DFT results

compound  symmetry  functional  density of states within about 0.2 eV of the Fermi energy [states/eV per atom]
Ga2Au2LuMg2  R-3m, #166  r2SCAN meta-GGA  0.402